Formula & Space group & Case & Method & Remark & Result \\
\hline
SbO(AsO4) & P212121 & interstitial As & DD-RSH-CAM & - & transition level (3+/+) above E$_{v}$ 3.63 eV; transition level (3+/+) below E$_{c}$ 2.67 eV \\
NaSm$_{3}$SiS$_{7}$(10-10) & No. 173 & terminated by a half-occupied layer of Na over S & r²SCAN & 4f levels left out & direction-averaged surface stress (tensile positive) 0.7 N/m \\
Lu$_{3}$B$_{5}$O$_{12}$ & No. 53 & Cl atom occupying an O lattice site, site multiplicity 4, Wyckoff letter h, frac. coords 0 0.24 0.07 & r2SCAN with HSE06 band edges & - & transition level (+/-) above E$_{v}$ 5.84 eV; transition level (+/-) below E$_{c}$ 1.33 eV \\
scandium dioxide (ScO$_{2}$) & No. 12 & N atom occupying an O lattice site, site multiplicity 4, Wyckoff letter i, coordinates 0.4, 0, 0.55 & HSE & - & donor level (+/0) above E$_{v}$ 2.01 eV; donor level (+/0) below E$_{c}$ 3.31 eV; acceptor level (0/-) above E$_{v}$ 2.59 eV; acceptor level (0/-) below E$_{c}$ 2.73 eV \\
MoSi$_{2}$O$_{6}$(100) & No. 15 & terminated by O over Mo, from the bulk band edges & r2SCAN+U & - & electron affinity 4.38 eV \\
Sc$_{5}$Si$_{3}$ & No. 193 & isolated In solute atom & r²SCAN & it replaces Si; with a chemical potential of -2.16 eV for the replaced atom & impurity solution energy relative to its pure element -0.90 eV \\
Sr$_{5}$CaAl$_{2}$O$_{8}$F$_{2}$ & No. 42 & Al-site vacancy & r2SCAN with HSE06 band edges & - & triple donor level (3+/2+) above E$_{v}$ 0.49 eV; triple donor level (3+/2+) below E$_{c}$ 5.50 eV; double donor level (2+/+) above E$_{v}$ 1.10 eV; double donor level (2+/+) below E$_{c}$ 4.89 eV; donor level (+/0) above E$_{v}$ 1.16 eV; donor level (+/0) below E$_{c}$ 4.84 eV \\
CrGeOS & No. 160 & - & r2SCAN+rVV10 & - & energy per unit area required to peel a layer from the bulk 39.8 meV/Å²; per-atom exfoliation energy 78 meV atom⁻¹; monolayer DOS at E$_{F}$ 0.32 per eV per atom; vacuum potential jump across the isolated layer 2.20 eV; geometric thickness of one layer (without vdW radii) 4.56 Å \\
Hg$_{2}$BeTe$_{3}$(010) & No. 36 & terminated by Te over Be & r2SCAN+rVV10 & - & out-of-plane displacement of outer tellurium atoms (positive away from the slab centre) 0.11 Å \\
CuInGeSe4 & I-4 & Sn on In's site, in the growth that favours it most & r2SCAN+rVV10 with HSE06 band edges & - & E$_{form}$ (E$_{F}$ at midgap) 0.61 eV \\
Mg2SiO4 & Fd-3m & (100) surface, ending in half a plane of Mg2O4 over Si, Mg2O4 and Si, from the bulk band edges & r²SCAN & - & ionization potential 9.60 eV \\
HfSnS$_{3}$ & No. 62 & Sn antisite on the S site, 4c site (0.17, 0.25, 0.49), most favorable growth conditions for this defect & r2SCAN+rVV10 with HSE06 band edges & further charges may be stable & defect formation energy ΔH$_{D}$,q (q = +4, E$_{F}$ = E$_{V}$) -0.24 eV; defect formation energy ΔH$_{D}$,q (q = +3, E$_{F}$ = E$_{V}$) 0.30 eV; defect formation energy ΔH$_{D}$,q (q = +2, E$_{F}$ = E$_{V}$) 0.94 eV; defect formation energy ΔH$_{D}$,q (q = +1, E$_{F}$ = E$_{V}$) 1.78 eV; defect formation energy ΔH$_{D}$,q (q = 0, E$_{F}$ = E$_{V}$) 2.83 eV; defect formation energy ΔH$_{D}$,q (q = -1, E$_{F}$ = E$_{V}$) 3.86 eV \\
ZrS2 & P63mc & Nb on Zr's site, in the growth that favours it most & r2SCAN+rVV10 with HSE06 band edges & - & E$_{form}$ (E$_{F}$ at midgap) 0.59 eV \\
tricalcium tungstate (Ca$_{3}$WO$_{6}$) & No. 148 & La atom occupying a Ca lattice site, in the growth limit that most favours this defect & r2SCAN with HSE06 band edges & further charges may be stable & E$_{form}$ (E$_{F}$ at midgap) -0.87 eV \\
orthorhombic gadolinium nickelate & - & neutral Ni-site vacancy, μ_Ni at the Ni-rich limit & r2SCAN+U & - & E$_{f}$ 4.11 eV \\
BaMn(PO$_{4}$)F$_{2}$(010) & No. 14 & terminated by O over Ba, from the bulk band edges & HSE & - & electron affinity 2.87 eV \\